First-principles data

With DD-PBE0 on HSE06 geometries, we obtain for the niobium-nitrogen pair (Nb_Hf–Nᵢ) in monoclinic hafnia (charge +1, spin 1/2, about C1 symmetry, nucleus: Nb with 7 O at 1.98 to 2.29 Å and 1 N at 2.09 Å, part of the defect, 2.09 Å from the atom with the most spin) (remark: not checked against measurements; this charge is never the stable one; the sign means little, as η is near 1) a C_Q(⁹³Nb) of 67.6 MHz. With DD-PBE0 on HSE06 geometries, we obtain for a niobium-on-gallium substitution (Nb_Ga) in beta-gallium(III) oxide (charge +1, spin 1/2, on the Ga site with 6 O at a mean 2.00 Å, about Cs symmetry, nucleus: Nb with 6 O at 1.97 to 2.14 Å, part of the defect and with the most spin) (remark: not checked against measurements) a C_Q(⁹³Nb) of 53.8 MHz. Calculations on La on Zr's site next to Nb on Zr's site in monoclinic ZrO2 in P21/c (charge -1, spin 1/2, about C1 symmetry, nucleus: Nb with 7 O at 1.98 to 2.29 Å, part of the defect and with the most spin) with HSE (remark: not checked against measurements) yield a C_Q(⁹³Nb) of -115 MHz and a quadrupole asymmetry parameter of 0.79.